crystal, symmetry, case, theory, remark, result, observed
YPS, Pnma, -, r2SCAN, -, atomic volume 20 Å³ per atom, -
Rb2InGe4As7, Amm2, -, r2SCAN, -, computed energy gap 0.0 eV, -
Pt3Si, C2/m, interstitial He, r2SCAN, -, V(host + one He atom) − V(host) 12.3 Å³; total magnetic moment of the cell with one extra He atom relative to the pristine cell 0.00 Bohr magnetons, -
intermetallic CaAu₁₂, I4/mmm, -, r2SCAN, -, crystal density 15.99 g/cc; energy above the convex hull of competing phases 31 meV/atom; E_coh per atom 3.47 eV/atom; electronic density of states at the Fermi level N(E_F) 0.23 per eV per atom, -
ScSeF, Cmcm, -, r2SCAN, -, shear elastic modulus 36 GPa; modulus of elasticity in tension 92 GPa, -
NaInO2, R-3m, -, HSE06, -, computed energy gap 3.6 eV, band gap 3.9 eV (powder)
intermetallic MgPd₆Pb, P4/mmm, -, r2SCAN, -, atomic volume 16 Å³ per atom, -
MgZrN2, I41/amd, (001) surface, r2SCAN+rVV10, -, E_vac − E_CBM (semilocal DFT) 3.46 eV; semi-local DFT ionization potential (IP) 4.44 eV, -
Hf2ZrN4, Cmcm, -, evGW0, -, computed energy gap 0.7 eV, -
tetragonal LaVO4, I41/amd, interstitial La, the study of a defect in HSE06 (with r2SCAN's lattice and size correction), -, E_C − E_D (HSE06) 1.33 eV; depth of the deepest CTL from the closest band edge (HSE06 hybrid functional) 1.94 eV, -
InSe₂ (indium selenide), C2/m, -, HSE06 with spin-orbit coupling, -, HSE06 direct–fundamental gap difference including SOC 0.33 eV; HSE06 band gap reduction due to spin-orbit coupling 0.00 eV, -
ZrPdAs (zirconium palladium arsenide), Pmmn, (130) slab, r2SCAN, -, surface energy per unit area 1.5 J/m², -
Ni₂ZrGe (nickel zirconium germanide), P6₃/mmc, (101̄6) slab, r2SCAN, -, work function 3.8 eV, -
Cs₂SnO₃ (cesium stannate), Cmcm, -, HSE06, -, computed energy gap 4.2 eV, -
Mn₃Ga₂O₈ (manganese gallium oxide), C2/m, -, r2SCAN+U, the magnetic order is undecided, largest atomic magnetic moment 3.35 Bohr magnetons; net magnetization 0.93 T; E(lowest non-FM order) − E(FM) 1 meV per magnetic atom, -
TiNbB2, Amm2, -, r2SCAN, -, total magnetic moment per atom 0.0 μ_B/atom, -